Simulation summary

crystal	symmetry	case	functional	remark	result
HfZrO4	Pc	C on O's site next to La on Zr's site, polar orthorhombic phase, Hf and Zr in alternate (001) planes, charge +1, at a 4-fold site of O, C1 symmetry, atom: the defect's C, with 2 O, 2 Hf, 1 Zr and 1 La as neighbours	r²SCAN	the structure may be metastable in r2SCAN	Einstein frequency along the stiffest axis (all other atoms fixed) 782 cm^-1; Einstein-oscillator wavenumber ν̃_E for one atom vibrating along its second-stiffest axis in an otherwise rigid lattice 665 cm^-1; ν̃_E (softest axis, all other atoms fixed) 517 cm^-1
4H-SiC	-	S_{C}–Ti_{Si}, 4H polytype, charge +2, C3v symmetry, atom: the defect's S, with 3 Si and 1 Ti as neighbours	RPBE at r2SCAN's lattice	-	Einstein frequency along the stiffest axis (all other atoms fixed) 395 cm^-1
zinc-blende BN	-	Mg_{B}–Si_{B}, charge 0, C1 but nearly Cs symmetry, atom: the defect's Si, with 4 N as neighbours	HSE06 at r2SCAN's lattice	-	Einstein frequency along the stiffest axis (all other atoms fixed) 732 cm^-1
zinc-blende ZnSe	F-43m	interstitial H next to interstitial H, charge 0, D2d symmetry, atom: one of the defect's two H, with 1 H as neighbours	r²SCAN	-	Einstein frequency along the stiffest axis (all other atoms fixed) 3030 cm^-1; Einstein-oscillator wavenumber ν̃_E for one atom vibrating along its second-stiffest axis in an otherwise rigid lattice 597 cm^-1; ν̃_E (softest axis, all other atoms fixed) 343 cm^-1
2H-MoS2	P6_3/mmc	Cl_{S}–H_{i}, 2H polytype, at the measured lattice, charge -1, Cs symmetry, atom: the defect's H, with 2 Mo and 1 Cl as neighbours	r²SCAN	-	Einstein frequency along the stiffest axis (all other atoms fixed) 1331 cm^-1; Einstein-oscillator wavenumber ν̃_E for one atom vibrating along its second-stiffest axis in an otherwise rigid lattice 1193 cm^-1; ν̃_E (softest axis, all other atoms fixed) 799 cm^-1
C-type Y2O3	-	Ge_{Y}–Si_{Y}, charge 0, C1 symmetry, atom: the defect's Si, with 4 O as neighbours	r²SCAN	-	Einstein frequency along the stiffest axis (all other atoms fixed) 636 cm^-1; Einstein-oscillator wavenumber ν̃_E for one atom vibrating along its second-stiffest axis in an otherwise rigid lattice 570 cm^-1; ν̃_E (softest axis, all other atoms fixed) 562 cm^-1
wurtzite AlN	-	Be_{Al}–Zr_{Al}, charge +1, C1 symmetry, atom: the defect's Be, with 3 N as neighbours	r²SCAN	-	Einstein frequency along the stiffest axis (all other atoms fixed) 687 cm^-1; Einstein-oscillator wavenumber ν̃_E for one atom vibrating along its second-stiffest axis in an otherwise rigid lattice 631 cm^-1; ν̃_E (softest axis, all other atoms fixed) 449 cm^-1
monoclinic ZrO2	P2_1/c	N_{O}–Ta_{Zr}, charge -1, at a 4-fold site of O, C1 symmetry, atom: the defect's N, with 1 Ta, 3 Zr and 1 O as neighbours	PBEsol at r2SCAN's lattice	-	Einstein frequency along the stiffest axis (all other atoms fixed) 611 cm^-1
alpha-Al2O3	-	Ga_{Al}–Si_{Al}, charge -1, C3 symmetry, atom: the defect's Si, with 6 O as neighbours	PBEsol at r2SCAN's lattice	-	Einstein frequency along the stiffest axis (all other atoms fixed) 522 cm^-1
2H-WS2	-	N_{S}–H_{i}, 2H polytype, at the measured lattice, charge 0, C3v symmetry, atom: the defect's N, with 1 H and 3 W as neighbours	r²SCAN	-	Einstein frequency along the stiffest axis (all other atoms fixed) 1083 cm^-1; Einstein-oscillator wavenumber ν̃_E for one atom vibrating along its second-stiffest axis in an otherwise rigid lattice 592 cm^-1; ν̃_E (softest axis, all other atoms fixed) 589 cm^-1
cubic diamond (C)	-	As_{C}–O_{C}, charge +1, Cs symmetry, atom: the defect's O, with 2 C and 1 As as neighbours	HSE06 at r2SCAN's lattice	-	Einstein frequency along the stiffest axis (all other atoms fixed) 885 cm^-1
rhombohedral AlLaO3	-	Ca_{La}–Si_{Al}, charge 0, C1 symmetry, atom: the defect's Si, with 6 O as neighbours	RPBE at r2SCAN's lattice	-	Einstein frequency along the stiffest axis (all other atoms fixed) 482 cm^-1
cubic Sc2O3	-	Al_{Sc}–H_{i}, charge +1, C1 symmetry, atom: the defect's H, with 1 O and 1 Sc as neighbours	r²SCAN	-	Einstein frequency along the stiffest axis (all other atoms fixed) 3120 cm^-1; Einstein-oscillator wavenumber ν̃_E for one atom vibrating along its second-stiffest axis in an otherwise rigid lattice 1043 cm^-1; ν̃_E (softest axis, all other atoms fixed) 842 cm^-1
Si2N2O	Cmc21	B on Si's site, charge +1, C1 symmetry, atom: the defect's B, with 1 O and 3 N as neighbours	r²SCAN	-	Einstein frequency along the stiffest axis (all other atoms fixed) 741 cm^-1; Einstein-oscillator wavenumber ν̃_E for one atom vibrating along its second-stiffest axis in an otherwise rigid lattice 629 cm^-1; ν̃_E (softest axis, all other atoms fixed) 603 cm^-1
CaF2	Fm-3m	Na on Ca's site next to O on F's site, charge +2, Cs symmetry, atom: the defect's Na, with 5 F and 1 O as neighbours	r²SCAN	the structure may be metastable in r2SCAN; the structure changed as it relaxed	Einstein frequency along the stiffest axis (all other atoms fixed) 304 cm^-1; Einstein-oscillator wavenumber ν̃_E for one atom vibrating along its second-stiffest axis in an otherwise rigid lattice 286 cm^-1; ν̃_E (softest axis, all other atoms fixed) 245 cm^-1
zinc-blende GaAs	-	O_{As}–O_{As}, charge +2, C2v symmetry, atom: the other of the defect's two O, with 3 Ga as neighbours	r²SCAN	-	Einstein frequency along the stiffest axis (all other atoms fixed) 409 cm^-1; Einstein-oscillator wavenumber ν̃_E for one atom vibrating along its second-stiffest axis in an otherwise rigid lattice 381 cm^-1; ν̃_E (softest axis, all other atoms fixed) 266 cm^-1
hafnium oxide (HfO2)	Pca2_1	V_{O}–H_{i}, charge -1, at a 4-fold site of O, C1 symmetry, atom: the defect's H, with 3 Hf and 4 O as neighbours	r²SCAN	-	Einstein frequency along the stiffest axis (all other atoms fixed) 1662 cm^-1; Einstein-oscillator wavenumber ν̃_E for one atom vibrating along its second-stiffest axis in an otherwise rigid lattice 1391 cm^-1; ν̃_E (softest axis, all other atoms fixed) 995 cm^-1
zinc-blende GaP	F-43m	N on P's site next to a vacancy of P, charge -1, C1 symmetry, atom: the defect's N, with 4 Ga as neighbours	r²SCAN	-	Einstein frequency along the stiffest axis (all other atoms fixed) 485 cm^-1; Einstein-oscillator wavenumber ν̃_E for one atom vibrating along its second-stiffest axis in an otherwise rigid lattice 472 cm^-1; ν̃_E (softest axis, all other atoms fixed) 423 cm^-1
hexagonal GaN	-	Mg_{Ga}–Mn_{Ga}, charge -1, Cs symmetry, atom: the defect's Mg, with 4 N as neighbours	r²SCAN	-	Einstein frequency along the stiffest axis (all other atoms fixed) 405 cm^-1; Einstein-oscillator wavenumber ν̃_E for one atom vibrating along its second-stiffest axis in an otherwise rigid lattice 385 cm^-1; ν̃_E (softest axis, all other atoms fixed) 369 cm^-1
wurtzite BeO	P63mc	B on Be's site next to B on Be's site, charge -2, C1 symmetry, atom: the defect's B with the longer distance to its nearest O, with 2 O, 1 B and 1 Be as neighbours	r²SCAN	-	Einstein frequency along the stiffest axis (all other atoms fixed) 1111 cm^-1; Einstein-oscillator wavenumber ν̃_E for one atom vibrating along its second-stiffest axis in an otherwise rigid lattice 802 cm^-1; ν̃_E (softest axis, all other atoms fixed) 560 cm^-1
beta-Ga2O3	C2/m	N_{O}–Zn_{Ga}, charge +3, at a 4-fold site of Ga and a 3-fold site of O, C1 but nearly Cs symmetry, atom: the defect's N, with 2 O as neighbours	r²SCAN	-	Einstein frequency along the stiffest axis (all other atoms fixed) 837 cm^-1; Einstein-oscillator wavenumber ν̃_E for one atom vibrating along its second-stiffest axis in an otherwise rigid lattice 641 cm^-1; ν̃_E (softest axis, all other atoms fixed) 371 cm^-1
zinc-blende InP	F-43m	C_{P}–Se_{P}, charge 0, Cs symmetry, atom: the defect's C, with 4 In as neighbours	r²SCAN	-	Einstein frequency along the stiffest axis (all other atoms fixed) 536 cm^-1; Einstein-oscillator wavenumber ν̃_E for one atom vibrating along its second-stiffest axis in an otherwise rigid lattice 519 cm^-1; ν̃_E (softest axis, all other atoms fixed) 499 cm^-1
zinc-blende SiGe	-	P_{Ge}–O_{i}, an ordered alloy, charge -1, C2v symmetry, atom: the defect's O, with 2 Si as neighbours	r²SCAN	-	Einstein frequency along the stiffest axis (all other atoms fixed) 652 cm^-1; Einstein-oscillator wavenumber ν̃_E for one atom vibrating along its second-stiffest axis in an otherwise rigid lattice 454 cm^-1; ν̃_E (softest axis, all other atoms fixed) 224 cm^-1
2H-WSe2	P63/mmc	O on Se's site next to a vacancy of W, 2H polytype, at the measured lattice, charge -2, C1 but nearly Cs symmetry, atom: the defect's O, with 2 W as neighbours	r²SCAN	the ground state's spin is unsure	Einstein frequency along the stiffest axis (all other atoms fixed) 586 cm^-1; Einstein-oscillator wavenumber ν̃_E for one atom vibrating along its second-stiffest axis in an otherwise rigid lattice 453 cm^-1; ν̃_E (softest axis, all other atoms fixed) 299 cm^-1
Si-I	-	S_{Si}–Te_{Si}, charge +2, C3v symmetry, atom: the defect's S, with 3 Si as neighbours	r²SCAN	-	Einstein frequency along the stiffest axis (all other atoms fixed) 310 cm^-1; Einstein-oscillator wavenumber ν̃_E for one atom vibrating along its second-stiffest axis in an otherwise rigid lattice 307 cm^-1; ν̃_E (softest axis, all other atoms fixed) 160 cm^-1; Einstein wavenumber ν̃_E in the stiffest direction with the remaining atoms held fixed (supercell of 64 sites, one k-point) 316 cm^-1